First-principles data

compound	system	method	remark	quadrupole coupling C_Q of ¹⁷O [MHz]
amorphous InGaZnO4 of low density (5.53 g/cm³)	O atom (bonded to 3 In and 1 Zn; 3.37 Å from the defect) at interstitial H (charge -1; as H on metal; nearest metals Zn at 1.6 Å, Ga at 2.0 Å, Zn at 3.0 Å, Zn at 3.1 Å and In at 3.2 Å)	LAK on r2SCAN geometries	such values missed their lab check; a learned potential made the glass; usually not the lowest form at this charge	-1.88